{"formula": "hexagonal graphite (C)", "case": "+3% biaxial strain in the (0001) plane", "xc": "rVV10", "remark": "without LO-TO splitting", "highest zone-center phonon [cm-1]": 1357, "measured": "unstrained C (hexagonal graphite, P63/mmc): highest zone-centre phonon 1588 cm⁻¹ (298 K, E1u mode, infrared-active, infrared reflectance)"}
{"formula": "CuAlO2", "sg": "P4mm", "xc": "DFT-LDA", "lowest optical phonon at the zone centre (negative if imaginary) [cm⁻¹]": -340.3}